compound  case  functional  remark  result
(11-20) 180° domain wall in R3c LiNb0.136Ta0.864O3  the Y wall, one random arrangement of 220 sites  r²SCAN+rVV10  -  a_single-domain 5.116 Å; monodomain lattice parameter c 13.774 Å
initially bare bixbyite In2O3(111), after replacing 6.8 O per nm² by S  reaction O(surface) + 1/2 S2(g) → S(surface) + 1/2 O2(g), 1.78 nm² cell  HSE06//r²SCAN+rVV10  not checked against measurements  cumulative average reaction energy up to this coverage, starting from zero 0.75 eV
gas-phase reaction e + P(NH2)3 → NH2⁺ + P(NH2)2 + 2e  -  ωB97M-V//ωB97X-D3(BJ)  not checked against measurements  E_th (thermochemical, 0 K) 14.65 eV
an isolated pair of neutral Zn and Te atoms  lowest electronic state found, relative to the separate atoms  scalar-relativistic LDA  not checked against measurements  E_int at R = 2.2 Å -1.539 eV; E_int at R = 2.4 Å -1.581 eV